Simulation summary

crystal, case, theory, remark, result
isolated slab with 6 metal-atom layers built from bulk P21/c ZrO2 in the (100) orientation, 4 H2O adsorbed on each surface per 28 Å² cell, r2SCAN+rVV10, not checked against measurements, surface stress along the cell's 5.23 Å edge (positive if tensile) -2.02 N/m; surface stress perpendicular to the cell's 5.23 Å edge (positive if tensile) 0.33 N/m; magnitude of the shear surface stress along the cell's 5.23 Å edge 0.00 N/m
H2O2 on bare θ-phase TaN(0001) terminating in Ta, "coverage 1.12 per nm², reacted: split into 2 × OH (on Ta), 1 O-O bond opened", r2SCAN+rVV10, "the surface is metastable, as it has a lower form", shortest bond from adsorbate O to surface Ta 2.17 Å